Al_4/α-cristobalite SiO2(101), F coverage 4.9 per nm², without surface reaction / rev-vdW-DF2 (remark: the same calculation in r2SCAN+rVV10 missed its lab check; rests on an intact structure that is metastable against reacting with the surface) / energy of the heaped or upright form less the flat-lying form 0.03 eV
dissociation of adsorbed AlH(CH3)F into adsorbed AlH(CH3) and an adsorbed F atom on Al-terminated γ-TiAl(110) / harmonic transition-state theory on RPBE//rev-vdW-DF2 / log10 of the forward rate coefficient in s⁻¹ at 200 °C 8.6 / log10 of the forward rate coefficient in s⁻¹ at 300 °C 9.4 / log10 of the forward rate coefficient in s⁻¹ at 400 °C 9.9 / common logarithm of the rate constant of the back reaction in s⁻¹ per site, at 300 °C and unit coverages 12.0 / base-10 logarithm of the reactive sticking coefficient at 300 °C 0.0
gaseous Ni(CO)3(thf), name: tricarbonyl(tetrahydrofuran)nickel / ωB97M-V//ωB97X-D3(BJ) (remark: not checked against measurements) / adiabatic EA with the anion optimized to a complex of weakly interacting fragments 0.82 eV / vertical photodetachment energy of the anion (loosely associated fragments) 1.26 eV
the gas-phase reaction Ti(C5Me5)(NEt2)3 → Ti(C5Me5)(NEt2)2 + NEt2 / ωB97M(2)//PBE0-D3(BJ) (remark: not checked against measurements) / bond dissociation enthalpy (BDE) at 298 K 264.5 kJ/mol
free-standing h-BN monolayer with one hexagonal ring removed and its 6 rim atoms each terminated with one H, plus one Y adatom, transition-state structure for through-plane migration across the sheet / r2SCAN+rVV10 / distance from the sheet's mid-plane 0.18 Å / Bader charge on the Y atom 1.11 e / Y magnetic moment (Hirshfeld) 1.50 μ_B / N↑ − N↓ 3 μ_B / shortest Y-H distance 2.12 Å / shortest Y-N distance 2.57 Å
gaseous RuFCl3, name: trichlorofluororuthenium / ωB97M-V//ωB97X-D3(BJ) (remark: not checked against measurements) / vertical detachment energy of the anion 4.97 eV
IrAl [Pm-3m], free-standing 0.81 nm diameter [111] nanowire, 20 atoms per repeat, as Al10Ir10 / RPBE on rescaled r2SCAN geometries (remark: this method missed its lab check on elements' work functions) / work function Φ 4.62 eV
bimolecular gas-phase exchange MoOF4 + Al(CH3)2Cl → MoOClF3 + Al(CH3)2F / collision-limit rate theory on r2SCAN-D4//ωB97X-D3(BJ) (remark: not checked against measurements; no saddle was found, and the real rate may be far lower) / log10 of the upper-bound bimolecular rate constant in cm³/(molecule·s) at 100 °C (high-pressure limit) -9.6 / log10 of the upper-bound bimolecular rate constant in cm³/(molecule·s) at 200 °C (high-pressure limit) -9.5 / log10 of the upper-bound bimolecular rate constant in cm³/(molecule·s) at 300 °C (high-pressure limit) -9.5 / log10 of the upper-bound bimolecular rate constant in cm³/(molecule·s) at 400 °C (high-pressure limit) -9.5
wurtzite AlN alloyed with Mg and Mo at 12.5% and 4.17% of the cation sites, respectively, cell and ions relaxed to zero stress, one Al40Mg6Mo2N48 SQS cell, single ferroelectric domain / r2SCAN+rVV10 / clamped-ion piezoelectric constant e33 -0.42 C m⁻² / ionic contribution to the piezoelectric coefficient e33 2.29 C m⁻² / frozen-ion elastic constant C33 431 GPa
OH-terminated m-ZrO2(-111) (4.5 bridging OH nm⁻²), surface O atom (bonded to H and Zr; accepting an H bond from O; 0.8 Å above the adsorbate-free surface's top heavy atom) beside intact adsorbed EtOH, surface concentration Γ = 0.75 nm⁻² / r2SCAN on r2SCAN+rVV10 geometries (remark: a bond of the surface opens) / Bader atomic charge q(O) in the electronic ground state -1.30 e / Bader charge of O with the core hole (hole charge included) -0.80 e
Zr-doped tetragonal HfO2 (P42/nmc, 25% cation substitution) with dopants sequentially filling adjacent cation planes perpendicular to the a axis of the polar phase, fully relaxed Hf24Zr8O64 supercell / r2SCAN+rVV10 / average effective coordination number of Zr 6.6 / mean bond distance of Zr to its bonded neighbours 2.149 Å / average effective coordination number of Hf 6.6 / mean bond distance of Hf to its bonded neighbours 2.141 Å / average effective coordination number of O 3.3 / mean bond distance of O to its bonded neighbours 2.143 Å
gaseous FeCpH(CO)2, name: dicarbonyl(cyclopentadienyl)hydridoiron / ωB97M-V//ωB97X-D3(BJ) / weight of Fe-centered 3d orbitals in the vertical-ionization hole orbital 76 % / weight of C-centered 2p orbitals in the vertical-ionization hole orbital 14 % / weight of O-centered 2p orbitals in the vertical-ionization hole orbital 8 % / RMS radius of the vertically ionized orbital 1.3 Å
4H-silicon carbide, H_i-C_Si complex, 4H polytype, charge +1, Cs symmetry, local vibrational mode: the highest of 6, mainly a stretch of C-H / r2SCAN / H→D isotope shift of the defect's harmonic vibrational frequency -806.8 cm^-1 / harmonic H/D frequency ratio with the defect's H replaced by D 1.367 / ¹²C→¹³C isotope shift of the harmonic frequency for one C atom 1.09 Å from the defect's H -7.5 cm^-1
bare TiN(100) slab, reaction [C4H9O3P]H* + MoCl5 → [C4H9O3P]MoCl4* + HCl at a full inhibitor layer of butylphosphonic acid (bound by BuPO3H2 → PC4H10O3* + ½ H2; 5.6 per nm²), less one molecule per cell,, 1.78 nm² surface unit cell, gas-phase pressure of 10 Pa / transition-state theory on rev-vdW-DF2//r2SCAN+rVV10 (remark: not checked against measurements; an unconfirmed saddle; each molecule is taken to wait as the bound ion; with estimated vibrations) / log10 of the reactive sticking coefficient at 400 °C -7.5
the gas-phase reaction HfCp2Cl2 + B(OH)(OSiH3)2 → Hf(OB(OSiH3)2)Cp2Cl + HCl, second reactant: a molecular model of boron's hydroxyl; surface modeled: silica / transition-state theory with Eckart tunneling on r2SCAN-D4//ωB97X-D3(BJ) (remark: not checked against measurements) / common logarithm of the high-pressure limiting rate coefficient in cm³ molecule⁻¹ s⁻¹ at 100 °C -19.8 / common logarithm of the high-pressure limiting rate coefficient in cm³ molecule⁻¹ s⁻¹ at 200 °C -19.2 / common logarithm of the high-pressure limiting rate coefficient in cm³ molecule⁻¹ s⁻¹ at 300 °C -18.8 / common logarithm of the high-pressure limiting rate coefficient in cm³ molecule⁻¹ s⁻¹ at 400 °C -18.5
intermetallic MgCuSn [F-43m] / RPBE / a-axis lattice constant 6.3156 Å; vs expt.: a = 6.262 Å (MgAgAs type)